First-principles data

monoclinic TaNb2WS2O6 (space group Cm) by PET-MAD-S 1.6 (machine-learned potential) (remark: doubtful: it includes the strain energy of another functional's geometry) => mixing energy relative to TaNb2WS8 and TaNb2WO8 in the Imm2 structure 0.136 meV per atom